First-principles data

Rb2NaAuO (P4/mmm, no. 123) / PBEsol+D3 (remark: doubtful) / hole effective mass (harmonic mean over directions): 1.210 mₑ
InGaS2 (R3m, no. 160) / r2SCAN+D3(BJ) / hole effective mass (harmonic mean over directions): 0.497 mₑ